{"compound": "HfNbGe", "space_group": "#139", "method": "DFT (r2SCAN)", "second-order elastic constant C11 [GPa]": 201, "second-order elastic constant C12 [GPa]": 165, "second-order elastic constant C13 [GPa]": 90.6, "second-order elastic constant C33 [GPa]": 318, "second-order elastic constant C44 [GPa]": 82.1, "second-order elastic constant C66 [GPa]": 142}
{"compound": "LiNb10O18", "space_group": "#14", "method": "DFT (r2SCAN)", "second-order elastic constant C11 [GPa]": 318, "second-order elastic constant C12 [GPa]": 132, "second-order elastic constant C13 [GPa]": 127, "second-order elastic constant C22 [GPa]": 192, "second-order elastic constant C23 [GPa]": 133, "second-order elastic constant C33 [GPa]": 288}
{"compound": "CoMnV4O12", "space_group": "#1", "method": "r2SCAN+U", "second-order elastic constant C44 [GPa]": 26.2, "second-order elastic constant C55 [GPa]": 30.3, "second-order elastic constant C66 [GPa]": 30.7, "second-order elastic constant C14 [GPa]": 0.9, "second-order elastic constant C15 [GPa]": -1.9, "second-order elastic constant C16 [GPa]": -0.5}
{"compound": "MnPtS4", "space_group": "C2/m", "method": "r2SCAN+rVV10", "second-order elastic constant C11 [GPa]": 37.7, "second-order elastic constant C12 [GPa]": 30.3, "second-order elastic constant C13 [GPa]": 31.2, "second-order elastic constant C22 [GPa]": 165, "second-order elastic constant C23 [GPa]": 29.4, "second-order elastic constant C33 [GPa]": 122}